Computed values

compound & case & theory & remark & zinc-67 quadrupolar coupling C_Q [MHz] \\
\hline
low-density amorphous InGaZnO4 (4.75 g/cm³) & Zn atom (bonded to 4 O; 3.75 Å from the defect) at an O vacancy (charge 0; the missing O was bonded to 2 Ga and 1 Zn; nearest metals Ga at 2.1 Å, Ga at 2.4 Å, Zn at 2.6 Å, In at 3.6 Å and In at 3.6 Å) & HSE06 on r²SCAN geometries & such values missed their lab check; a learned potential made the glass & 27.2 \\